Cs3Ti2Br9 in Cmc21 | r²SCAN+U+rVV10 | Cs-projected ⟨ω_ph⟩: 51 1/cm | Ti-projected ⟨ω_ph⟩: 211 1/cm | Br-projected ⟨ω_ph⟩: 99 1/cm
sodium ferrite in P4₁2₁2, #92 | r²SCAN+U | Na-projected ⟨ω_ph⟩: 196 1/cm | Fe-projected ⟨ω_ph⟩: 275 1/cm | O-projected ⟨ω_ph⟩: 413 1/cm
ReLi₅O₆ in C2/m, #12 | r2SCAN | Li-projected ⟨ω_ph⟩: 361 1/cm | Re-projected ⟨ω_ph⟩: 197 1/cm | O-projected ⟨ω_ph⟩: 459 1/cm
double perovskite TaScCa₂O₆ | r2SCAN | Ca-projected ⟨ω_ph⟩: 209 1/cm | Sc-projected ⟨ω_ph⟩: 295 1/cm | Ta-projected ⟨ω_ph⟩: 179 1/cm | O-projected ⟨ω_ph⟩: 418 1/cm
MnC4N6 in P42/mnm | r2SCAN | Mn-projected ⟨ω_ph⟩: 169 1/cm | C-projected ⟨ω_ph⟩: 837 1/cm | N-projected ⟨ω_ph⟩: 580 1/cm
Al₂NiLu in Cmcm, #63 | r2SCAN | Lu-projected ⟨ω_ph⟩: 101 1/cm | Ni-projected ⟨ω_ph⟩: 190 1/cm | Al-projected ⟨ω_ph⟩: 275 1/cm
Al2O3 in Pbca | r2SCAN | Al-projected ⟨ω_ph⟩: 430 1/cm | O-projected ⟨ω_ph⟩: 543 1/cm
In₄MnAgS₈ in R3m, #160 | r2SCAN | Ag-projected ⟨ω_ph⟩: 85 1/cm | Mn-projected ⟨ω_ph⟩: 169 1/cm | In-projected ⟨ω_ph⟩: 115 1/cm | S-projected ⟨ω_ph⟩: 233 1/cm